Computed values

gas-phase reaction Mo(OH)Cl₄ + H₂O → Mo(OH)₂Cl₃ + HCl | transition-state theory with Eckart tunneling on r2SCAN-D4//ωB97X-D3(BJ) (remark: the same calculation in ωB97M-V missed its lab check on rates) | log10(k∞/cm³ molecule⁻¹ s⁻¹) at 100 °C -14.0 | log10(k∞/cm³ molecule⁻¹ s⁻¹) at 200 °C -14.0 | log10(k∞/cm³ molecule⁻¹ s⁻¹) at 300 °C -13.9 | log10(k∞/cm³ molecule⁻¹ s⁻¹) at 400 °C -13.8
gas-phase ligand exchange TaH3Cp2 + AlH3 → TaH4Cp + AlH2Cp | transition-state theory with Eckart tunneling on ωB97M-V//ωB97X-D3(BJ) (remark: not checked against measurements; in ωB97M-V at 300 °C it's limited by the products' separation, so only an upper bound; part of the path wasn't followed, so the barrier may be higher) | log10(k∞/cm³ molecule⁻¹ s⁻¹) at 100 °C -31.5 | log10(k∞/cm³ molecule⁻¹ s⁻¹) at 200 °C -26.0 | log10(k∞/cm³ molecule⁻¹ s⁻¹) at 300 °C -22.5 | log10(k∞/cm³ molecule⁻¹ s⁻¹) at 400 °C -20.0
gas-phase reaction HfCpCl3 + cyclo[OSiH2OSiH2OSiH2] → Hf(OSiH2OSiH2OSiH2(cyclo[CHCHCHCHCH]))Cl3, second reactant: a molecular model of a siloxane ring of three Si; surface modeled: silica | transition-state theory with Eckart tunneling on PBE0-D3(BJ)//ωB97X-D3(BJ) (remark: not checked against measurements; another of the model's groups binds in the highest saddle, which may lie too low) | log10(k∞/cm³ molecule⁻¹ s⁻¹) at 100 °C -36.2 | log10(k∞/cm³ molecule⁻¹ s⁻¹) at 200 °C -32.0 | log10(k∞/cm³ molecule⁻¹ s⁻¹) at 300 °C -29.2 | log10(k∞/cm³ molecule⁻¹ s⁻¹) at 400 °C -27.2
the gas-phase silylation Ni(dmap)2 + Si2H6 → Ni(SiH3)(dmap) + SiH3OCH(CH2N(CH3)2)(CH3), dmap: 1-dimethylamino-2-propoxide | transition-state theory with Eckart tunneling on ωB97M-V//ωB97X-D3(BJ) (remark: not checked against measurements; part of the path wasn't followed, so the barrier may be higher; needs a change of spin, so may be far slower; another path, which needs no crossing of spins, may set the rate) | log10(k∞/cm³ molecule⁻¹ s⁻¹) at 100 °C on the triplet surface -18.2 | log10(k∞/cm³ molecule⁻¹ s⁻¹) at 200 °C on the triplet surface -17.5 | log10(k∞/cm³ molecule⁻¹ s⁻¹) at 300 °C on the triplet surface -17.0 | log10(k∞/cm³ molecule⁻¹ s⁻¹) at 400 °C on the triplet surface -16.6
gas-phase ligand exchange between SiH₂I₂ and BBr₃ to form SiHBrI₂ and BHBr₂ | transition-state theory with Eckart tunneling on CCSD(T)//ωB97X-D3(BJ) (remark: not checked against measurements; its basis overbinds saddles with such heavy atoms, so the barrier is probably too low) | log10(k∞/cm³ molecule⁻¹ s⁻¹) at 100 °C -26.6 | log10(k∞/cm³ molecule⁻¹ s⁻¹) at 200 °C -24.3 | log10(k∞/cm³ molecule⁻¹ s⁻¹) at 300 °C -22.8 | log10(k∞/cm³ molecule⁻¹ s⁻¹) at 400 °C -21.7
gas-phase reaction Hf(MeCp)2(CH3)2 + SiH3NHSiH3 → Hf(N(SiH3)2)(MeCp)2(CH3) + CH4, second reactant: a molecular model of an imide bridge; surface modeled: silicon nitride | transition-state theory with Eckart tunneling on PW6B95-D3(BJ)//ωB97X-D3(BJ) (remark: not checked against measurements) | log10(k∞/cm³ molecule⁻¹ s⁻¹) at 300 °C -21.1
protonolysis reaction TaBr₅ + CH₃CH(CH₃)OH → Ta(CH₃CH(CH₃)O)Br₄ + HBr in the gas phase | transition-state theory with Eckart tunneling on ωB97M-V//ωB97X-D3(BJ) (remark: this method missed its lab check on rates; overstated, as the saddle lies below the reactants) | log10(k∞/cm³ molecule⁻¹ s⁻¹) at 100 °C -12.9 | log10(k∞/cm³ molecule⁻¹ s⁻¹) at 200 °C -13.4 | log10(k∞/cm³ molecule⁻¹ s⁻¹) at 300 °C -13.8 | log10(k∞/cm³ molecule⁻¹ s⁻¹) at 400 °C -14.0
the gas-phase ligand exchange Ru(acac)2(CO)2 + SiH2I2 → Ru(acac)I(CO)2 + SiH2IOC(CH3)(CHC(CH3)(O)), acac: acetylacetonate | transition-state theory with Eckart tunneling on PW6B95-D3(BJ)//ωB97X-D3(BJ) (ωB97X-V for some structures) (remark: not checked against measurements) | log10(k∞/cm³ molecule⁻¹ s⁻¹) at 100 °C -23.6 | log10(k∞/cm³ molecule⁻¹ s⁻¹) at 200 °C -22.0 | log10(k∞/cm³ molecule⁻¹ s⁻¹) at 300 °C -21.0 | log10(k∞/cm³ molecule⁻¹ s⁻¹) at 400 °C -20.3
addition reaction MoOCl₄ + HF → Mo(OH)Cl₄F in the gas phase | transition-state theory with Eckart tunneling on PBE0-D3(BJ)//ωB97X-D3(BJ) (remark: not checked against measurements; may be far slower at low pressure) | log10(k∞/cm³ molecule⁻¹ s⁻¹) at 100 °C -27.4 | log10(k∞/cm³ molecule⁻¹ s⁻¹) at 200 °C -24.4 | log10(k∞/cm³ molecule⁻¹ s⁻¹) at 300 °C -22.4 | log10(k∞/cm³ molecule⁻¹ s⁻¹) at 400 °C -21.0
the gas-phase ligand exchange MoF5 + Al(N(CH3)2)3 → Mo(N(CH3)2)F4 + Al(N(CH3)2)2F | transition-state theory with Eckart tunneling on ωB97M-V//ωB97X-D3(BJ) (remark: not checked against measurements; in ωB97M-V at 300 °C it's limited by collisions, so only an upper bound; a lower saddle may exist; overstated, as the saddle lies below the reactants; the pair may be trapped as a complex) | log10(k∞/cm³ molecule⁻¹ s⁻¹) at 100 °C -9.6 | log10(k∞/cm³ molecule⁻¹ s⁻¹) at 200 °C -9.6 | log10(k∞/cm³ molecule⁻¹ s⁻¹) at 300 °C -9.5 | log10(k∞/cm³ molecule⁻¹ s⁻¹) at 400 °C -9.5
gas-phase reaction Al(CH₃)Cl₂ + HCl → AlCl₃ + CH₄ | transition-state theory with Eckart tunneling on CCSD(T)//ωB97X-D3(BJ) (remark: the same calculation in ωB97M-V missed its lab check on rates) | log10(k∞/cm³ molecule⁻¹ s⁻¹) at 100 °C -16.6 | log10(k∞/cm³ molecule⁻¹ s⁻¹) at 200 °C -16.0 | log10(k∞/cm³ molecule⁻¹ s⁻¹) at 300 °C -15.5 | log10(k∞/cm³ molecule⁻¹ s⁻¹) at 400 °C -15.1
gas-phase reaction HfCl₃F + HF → HfCl₂F₂ + HCl | transition-state theory with Eckart tunneling on PBE0-D3(BJ)//ωB97X-D3(BJ) (remark: the same calculation in ωB97M-V missed its lab check on rates) | log10(k∞/cm³ molecule⁻¹ s⁻¹) at 100 °C -12.4 | log10(k∞/cm³ molecule⁻¹ s⁻¹) at 200 °C -12.6 | log10(k∞/cm³ molecule⁻¹ s⁻¹) at 300 °C -12.6 | log10(k∞/cm³ molecule⁻¹ s⁻¹) at 400 °C -12.6
addition reaction MoOCl₃ + Si₂H₆ → Mo(SiH₃O)(SiH₃)Cl₃ in the gas phase | transition-state theory with Eckart tunneling on CCSD(T)//ωB97X-D3(BJ) (ωB97X-V for some structures) (remark: not checked against measurements; may be far slower at low pressure; its basis overbinds saddles with such heavy atoms, so the barrier is probably too low) | log10(k∞/cm³ molecule⁻¹ s⁻¹) at 100 °C -26.9 | log10(k∞/cm³ molecule⁻¹ s⁻¹) at 200 °C -24.5 | log10(k∞/cm³ molecule⁻¹ s⁻¹) at 300 °C -22.9 | log10(k∞/cm³ molecule⁻¹ s⁻¹) at 400 °C -21.7
ligand exchange Pt(acac)2 + BCl₃ → Pt(acac)Cl + BCl₂OC(CH₃)(CHC(CH₃)(O)) in the gas phase, acac: acetylacetonate | transition-state theory with Eckart tunneling on ωB97M-V//ωB97X-D3(BJ) (remark: not checked against measurements; the pair may be trapped as a complex) | log10(k∞/cm³ molecule⁻¹ s⁻¹) at 100 °C -18.2 | log10(k∞/cm³ molecule⁻¹ s⁻¹) at 200 °C -17.5 | log10(k∞/cm³ molecule⁻¹ s⁻¹) at 300 °C -17.0 | log10(k∞/cm³ molecule⁻¹ s⁻¹) at 400 °C -16.7
addition reaction OsO₄ + GeH₄ → OsO₂(GeH₃O)(OH) in the gas phase | transition-state theory with Eckart tunneling on r2SCAN-D4//ωB97X-D3(BJ) (remark: not checked against measurements; may be far slower at low pressure) | log10(k∞/cm³ molecule⁻¹ s⁻¹) at 100 °C -19.9 | log10(k∞/cm³ molecule⁻¹ s⁻¹) at 200 °C -18.3 | log10(k∞/cm³ molecule⁻¹ s⁻¹) at 300 °C -17.2 | log10(k∞/cm³ molecule⁻¹ s⁻¹) at 400 °C -16.4
Sb(N(CH₃)₂)2(SiH₃) + HN(CH₃)₂ product channel of the gas-phase Sb(N(CH₃)₂)3 + SiH₄ reaction | transition-state theory with Eckart tunneling on r2SCAN-D4//ωB97X-D3(BJ) (remark: not checked against measurements) | log10(k∞/cm³ molecule⁻¹ s⁻¹) at 100 °C -27.3 | log10(k∞/cm³ molecule⁻¹ s⁻¹) at 200 °C -24.2 | log10(k∞/cm³ molecule⁻¹ s⁻¹) at 300 °C -22.2 | log10(k∞/cm³ molecule⁻¹ s⁻¹) at 400 °C -20.7
the gas-phase abstraction Ti(CH3)Cl3 + SiH3 → Ti(CH3)Cl2 + SiH3Cl | transition-state theory with Eckart tunneling on PW6B95-D3(BJ)//ωB97X-D3(BJ) (remark: not checked against measurements; overstated, as the saddle lies below the reactants) | log10(k∞/cm³ molecule⁻¹ s⁻¹) at 100 °C -12.0 | log10(k∞/cm³ molecule⁻¹ s⁻¹) at 200 °C -12.4 | log10(k∞/cm³ molecule⁻¹ s⁻¹) at 300 °C -12.6 | log10(k∞/cm³ molecule⁻¹ s⁻¹) at 400 °C -12.7
the gas-phase protolysis Si(CH3)2(NH2)2 + NH3 → Si(CH3)(NH2)3 + CH4 | transition-state theory with Eckart tunneling on r2SCAN-D4//ωB97X-D3(BJ) (remark: the same calculation in ωB97M-V missed its lab check on rates) | log10(k∞/cm³ molecule⁻¹ s⁻¹) at 100 °C -37.3 | log10(k∞/cm³ molecule⁻¹ s⁻¹) at 200 °C -32.5 | log10(k∞/cm³ molecule⁻¹ s⁻¹) at 300 °C -29.3 | log10(k∞/cm³ molecule⁻¹ s⁻¹) at 400 °C -27.0
gas-phase reaction SiHI₂OCH₃ + CH₃OH → SiI₂(OCH₃)₂ + H₂ | transition-state theory with Eckart tunneling on PW6B95-D3(BJ)//ωB97X-D3(BJ) (remark: the same calculation in ωB97M-V missed its lab check on rates) | log10(k∞/cm³ molecule⁻¹ s⁻¹) at 100 °C -29.5 | log10(k∞/cm³ molecule⁻¹ s⁻¹) at 200 °C -26.6 | log10(k∞/cm³ molecule⁻¹ s⁻¹) at 300 °C -24.6 | log10(k∞/cm³ molecule⁻¹ s⁻¹) at 400 °C -23.1
gas-phase ligand exchange Ti(CH3)2Cp2 + BH3 → TiH(CH3)Cp2 + BH2CH3 | transition-state theory with Eckart tunneling on PW6B95-D3(BJ)//ωB97X-D3(BJ) (remark: not checked against measurements; overstated, as the saddle lies below the reactants) | log10(k∞/cm³ molecule⁻¹ s⁻¹) at 100 °C -12.7 | log10(k∞/cm³ molecule⁻¹ s⁻¹) at 200 °C -12.9 | log10(k∞/cm³ molecule⁻¹ s⁻¹) at 300 °C -13.0 | log10(k∞/cm³ molecule⁻¹ s⁻¹) at 400 °C -13.1
gas-phase reaction W(CH₃)₆ + N₂H₄ → W(NH₂NH)(CH₃)₅ + CH₄ | transition-state theory with Eckart tunneling on ωB97M-V//ωB97X-D3(BJ) (remark: this method missed its lab check on rates) | log10(k∞/cm³ molecule⁻¹ s⁻¹) at 100 °C -24.1 | log10(k∞/cm³ molecule⁻¹ s⁻¹) at 200 °C -22.5 | log10(k∞/cm³ molecule⁻¹ s⁻¹) at 300 °C -21.4 | log10(k∞/cm³ molecule⁻¹ s⁻¹) at 400 °C -20.6
gas-phase reaction WO₂(OH)Cl + H₂O → WO₂(OH)₂ + HCl | transition-state theory with Eckart tunneling on r2SCAN-D4//ωB97X-D3(BJ) (remark: the same calculation in ωB97M-V missed its lab check on rates) | log10(k∞/cm³ molecule⁻¹ s⁻¹) at 100 °C -17.7 | log10(k∞/cm³ molecule⁻¹ s⁻¹) at 200 °C -16.9 | log10(k∞/cm³ molecule⁻¹ s⁻¹) at 300 °C -16.3 | log10(k∞/cm³ molecule⁻¹ s⁻¹) at 400 °C -15.9
gas-phase reaction Sn(CH₃O)₂Cl₂ + CH₃OH → Sn(CH₃O)₃Cl + HCl | transition-state theory with Eckart tunneling on CCSD(T)//ωB97X-D3(BJ) (remark: the same calculation in ωB97M-V missed its lab check on rates; its basis overbinds saddles with such heavy atoms, so the barrier is probably too low) | log10(k∞/cm³ molecule⁻¹ s⁻¹) at 100 °C -20.3 | log10(k∞/cm³ molecule⁻¹ s⁻¹) at 200 °C -19.1 | log10(k∞/cm³ molecule⁻¹ s⁻¹) at 300 °C -18.3 | log10(k∞/cm³ molecule⁻¹ s⁻¹) at 400 °C -17.7
gas-phase oxidative addition Pt(CH3)2(cod) + HF → PtH(CH3)2(cod)F, cod: 1,5-cyclooctadiene | transition-state theory with Eckart tunneling on ωB97M-V//ωB97X-D3(BJ) (remark: this method missed its lab check on rates; a far lower saddle may exist; may be far slower at low pressure) | log10(k∞/cm³ molecule⁻¹ s⁻¹) at 100 °C -36.9 | log10(k∞/cm³ molecule⁻¹ s⁻¹) at 200 °C -31.8 | log10(k∞/cm³ molecule⁻¹ s⁻¹) at 300 °C -28.4 | log10(k∞/cm³ molecule⁻¹ s⁻¹) at 400 °C -26.0
gas-phase ligand exchange between AlHF₂ and SiH₄ to form AlH₂F and SiH₃F | transition-state theory with Eckart tunneling on PBE0-D3(BJ)//ωB97X-D3(BJ) (remark: not checked against measurements) | log10(k∞/cm³ molecule⁻¹ s⁻¹) at 100 °C -19.7 | log10(k∞/cm³ molecule⁻¹ s⁻¹) at 200 °C -18.2 | log10(k∞/cm³ molecule⁻¹ s⁻¹) at 300 °C -17.3 | log10(k∞/cm³ molecule⁻¹ s⁻¹) at 400 °C -16.6
the gas-phase protolysis MoHCl4 + H2 → MoH2Cl3 + HCl | transition-state theory with Eckart tunneling on CCSD(T)//ωB97X-D3(BJ) (remark: the same calculation in ωB97M-V missed its lab check on rates; a lower saddle may exist; its basis overbinds saddles with such heavy atoms, so the barrier is probably too low) | log10(k∞/cm³ molecule⁻¹ s⁻¹) at 100 °C -25.1 | log10(k∞/cm³ molecule⁻¹ s⁻¹) at 200 °C -22.4 | log10(k∞/cm³ molecule⁻¹ s⁻¹) at 300 °C -20.5 | log10(k∞/cm³ molecule⁻¹ s⁻¹) at 400 °C -19.2
the gas-phase protolysis In(CH3)2Cl + HCl → In(CH3)Cl2 + CH4 | transition-state theory with Eckart tunneling on PW6B95-D3(BJ)//ωB97X-D3(BJ) (remark: the same calculation in ωB97M-V missed its lab check on rates) | log10(k∞/cm³ molecule⁻¹ s⁻¹) at 100 °C -18.1 | log10(k∞/cm³ molecule⁻¹ s⁻¹) at 200 °C -17.0 | log10(k∞/cm³ molecule⁻¹ s⁻¹) at 300 °C -16.3 | log10(k∞/cm³ molecule⁻¹ s⁻¹) at 400 °C -15.7
oxidative addition reaction MoCl₄ + H₂S → MoH(SH)Cl₄ in the gas phase | transition-state theory with Eckart tunneling on PW6B95-D3(BJ)//ωB97X-D3(BJ) (remark: the same calculation in ωB97M-V missed its lab check on rates; needs a change of spin, so may be far slower; another path, which needs no crossing of spins, may set the rate; may be far slower at low pressure) | decadic logarithm of the infinite-pressure rate coefficient in cm³ s⁻¹ molecule⁻¹ for the singlet route at 100 °C -29.8 | decadic logarithm of the infinite-pressure rate coefficient in cm³ s⁻¹ molecule⁻¹ for the singlet route at 200 °C -26.4 | decadic logarithm of the infinite-pressure rate coefficient in cm³ s⁻¹ molecule⁻¹ for the singlet route at 300 °C -24.1 | decadic logarithm of the infinite-pressure rate coefficient in cm³ s⁻¹ molecule⁻¹ for the singlet route at 400 °C -22.5
the gas-phase insertion GeH4 + SiHCl → GeH3SiH2Cl | transition-state theory with Eckart tunneling on ωB97M-V//ωB97X-D3(BJ) (remark: this method missed its lab check on rates; a lower saddle may exist; may be far slower at low pressure) | log10(k∞/cm³ molecule⁻¹ s⁻¹) at 100 °C -15.6 | log10(k∞/cm³ molecule⁻¹ s⁻¹) at 200 °C -15.0 | log10(k∞/cm³ molecule⁻¹ s⁻¹) at 300 °C -14.6 | log10(k∞/cm³ molecule⁻¹ s⁻¹) at 400 °C -14.3
gas-phase abstraction pathway from Ga(C₂H₅)₃ + CF₃ to Ga(C₂H₄)(C₂H₅)₂ + CHF₃ | transition-state theory with Eckart tunneling on ωB97M-V//ωB97X-D3(BJ) | log10(k∞/cm³ molecule⁻¹ s⁻¹) at 100 °C -16.7 | log10(k∞/cm³ molecule⁻¹ s⁻¹) at 200 °C -16.3 | log10(k∞/cm³ molecule⁻¹ s⁻¹) at 300 °C -16.0 | log10(k∞/cm³ molecule⁻¹ s⁻¹) at 400 °C -15.7
gas-phase reaction GeH₃OH + H₂O → GeH₂(OH)₂ + H₂ | transition-state theory with Eckart tunneling on CCSD(T)//ωB97X-D3(BJ) (remark: the same calculation in ωB97M-V missed its lab check on rates; its basis overbinds saddles with such heavy atoms, so the barrier is probably too low) | log10(k∞/cm³ molecule⁻¹ s⁻¹) at 100 °C -37.1 | log10(k∞/cm³ molecule⁻¹ s⁻¹) at 200 °C -32.2 | log10(k∞/cm³ molecule⁻¹ s⁻¹) at 300 °C -28.9 | log10(k∞/cm³ molecule⁻¹ s⁻¹) at 400 °C -26.5
gas-phase reaction Al(CH₃)₂Cl + CH₃SH → Al(CH₃S)(CH₃)Cl + CH₄ | transition-state theory with Eckart tunneling on PBE0-D3(BJ)//ωB97X-D3(BJ) (remark: the same calculation in ωB97M-V missed its lab check on rates) | log10(k∞/cm³ molecule⁻¹ s⁻¹) at 100 °C -15.3 | log10(k∞/cm³ molecule⁻¹ s⁻¹) at 200 °C -15.1 | log10(k∞/cm³ molecule⁻¹ s⁻¹) at 300 °C -15.0 | log10(k∞/cm³ molecule⁻¹ s⁻¹) at 400 °C -14.9